We ran HSE06 on Ti substituting for Zr (site 3 of 3) in Zr5Ru [No. 123] (1 out of 20) and found that its substitution energy E_sub is 0.2 eV.
When neutral interstitial H in Ca4ZnSn2 [No. 166] (relative to the pure elements, supercell of 28 atoms) is calculated with LDA (remark: doubtful: it includes the strain energy of another functional's geometry), the formation energy E_f is 0.2 eV.
We ran PBEsol on Cl substituting for Se in Co2AuSe4 [No. 141] (1 out of 16) and found that its substitution energy E_sub is 0.2 eV.
We ran r²SCAN on a neutral In vacancy (site 2 of 2) in Ag15In4Sn [P4/mmm] (40-atom cell) and found that its average outward displacement of the defect's nearest neighbors is -0.060 angstrom and its max. displacement of host atoms is 0.097 angstrom.
We ran r²SCAN on the (110) surface of W4Mo3 [C2/m] (8.6 Å film) and found that its γ_surf is 3.6 J/m2.
When TaRh2 [I41/amd] is calculated with LDA (remark: doubtful: it includes the strain energy of another functional's geometry), the formation enthalpy is -0.6 eV/atom.
When Pt8TeSe7 [No. 160] is calculated with rev-vdW-DF2, the mean atomic volume is 20 Å³ per atom.
We ran r²SCAN on the (100) surface of BaIrRhP2 [I-4m2] (3.9 Å film) (remark: doubtful: the cells may differ in a second way, such as a distortion that only some of them made, so their differences needn't come from the stated change) and found that its γ_surf is 1.1 J/m2.
We ran r²SCAN on the (10-10) surface of Sc4Ni2ZnGa [R-3m] (3.9 Å film) and found that its E_vac − E_F is 3.3 eV.
We ran PBEsol on the (0 0 1) face of Mo3Zn2N [No. 213] (10.1 Å thick) and found that its E_vac − E_F is 4.4 eV.
When the (1 0 0) face of La2NiAl4Ge2 [No. 139] (8.5 Å thick) is calculated with r²SCAN+rVV10, the E_vac − E_F is 3.5 eV.
We ran EV93 on the (1 1 0) face of YScRhPt [No. 99] (7.0 Å thick) and found that its E_vac − E_F is 3.1 eV.
We ran rMS-RPBEl on the (1 0 0) face of ScFeSi [No. 129] (9.7 Å thick) and found that its E_vac − E_F is 3.9 eV.
When Ca4Bi4O8IBr3 [No. 8] is calculated with r²SCAN50 (remark: doubtful: it includes the strain energy of another functional's geometry), the formation energy referenced to the Cmcm phases of CaBiO2I and CaBiO2Br is 3.636 meV atom⁻¹.
We ran TM on the (1 0 0) face of BaPtGa [No. 129] (11.6 Å thick) and found that its E_vac − E_F is 2.8 eV.
When the (1 0 0) face of Ag3AsS4 [No. 31] (15.5 Å thick) is calculated with HSE06, the γ_surf is 0.2 J/m2.